crystal; case; method; remark; result
polar orthorhombic (Pca21) HfO2 with Ce on 6.25% of the cation sites; (111) film at 0% biaxial strain, one quasi-random Hf30Ce2O64 cell, uniform polarization reversal through the tetragonal structure; HSE06 on r2SCAN+rVV10 geometries; not checked against measurements; activation barrier for ferroelectric switching 69.0 meV per formula unit
Hf0.5Zr0.5O2 (polar orthorhombic, Pca2_1) co-doped with Y on 6.25% and Ga on 6.25% of cation sites, with charge-compensating vacancies on 3.12% of the O sublattice; zero external stress, single Hf14Zr14Y2Ga2O62 SQS cell, concerted ferroelectric switching by O migration across the cation layers via Pbcm; PBEsol; not checked against measurements; "activation barrier for ferroelectric switching 143.3 meV per formula unit; energy difference between the reversed and initial states at fixed dopant positions 45.2 meV per formula unit; ferroelectric polarization Ps along c, half of the total reversal 2P_s 70.8 μC/cm2"
polar orthorhombic HfO2 (space group Pca2₁); (011)-oriented film under +2% epitaxial (biaxial) strain, coherent switching by the shift-across (SA) path through Pbcm; r2SCAN+rVV10; not checked against measurements; "activation barrier for ferroelectric switching 164.4 meV per formula unit; ferroelectric polarization Ps along c, half of the total reversal 2P_s 71.4 μC/cm2; spontaneous polarization along the film normal 49.4 μC/cm2"
HfO2 (polar orthorhombic, Pca2_1) with Ca on 3.12% of cation sites and O-site vacancies of which 1.56% of O sites are compensating and 1.56% uncompensated; zero stress, one Hf31CaO62 SQS supercell, coherent switching path through the t-phase; r2SCAN+rVV10; not checked against measurements; "activation barrier for ferroelectric switching 73.2 meV per formula unit; energy difference between the reversed and initial states at fixed dopant positions 26.2 meV per formula unit; ferroelectric polarization Ps along c, half of the total reversal 2P_s 49.6 μC/cm2"